DFT results

crystal	symmetry	functional	n(0)	high-frequency dielectric constant ε∞	refractive index at 589 nm	long-wavelength refractive-index anisotropy	refractive-index anisotropy at 589 nm	Abbe number (νd)
monoclinic Al4MnSe8Zn	C2	r2SCAN shifted to the HSE06 gap	2.34	5.47	2.45	0.006	0.006	16
rhombohedral Fe3Mn2NbO24P6	R3	r2SCAN+U shifted to the HSE06 gap	1.80	3.24	1.85	0.025	0.024	20